Simulation summary

* Ta₇Ru (I4/mmm): PBEsol enthalpy of formation -0.13 eV/atom
* FeIr₄Mg₃ (P4/mmm): PBEsol enthalpy of formation -0.15 eV/atom
* PdSi₂ (Fm3̄m): HSE06 (remark: doubtful: it includes the strain energy of another functional's geometry) enthalpy of formation -0.22 eV/atom
* Cd₂HgZnS₄ (Cm): LDA (remark: doubtful: it includes the strain energy of another functional's geometry) enthalpy of formation -0.64 eV/atom
* C₄H₅NO₄S (P1̄): rVV10 enthalpy of formation -0.53 eV/atom
* Sc₂Ni₂Se₇ (Fd3̄m): revTPSS (remark: doubtful: it includes the strain energy of another functional's geometry) enthalpy of formation -0.83 eV/atom
* Cu4AuSn (C2): LDA (remark: doubtful: it includes the strain energy of another functional's geometry) enthalpy of formation -0.01 eV/atom
* Ca₂Sc₂O₅ (P4/mmm): SevenNet-0 (machine-learned potential) enthalpy of formation -3.14 eV/atom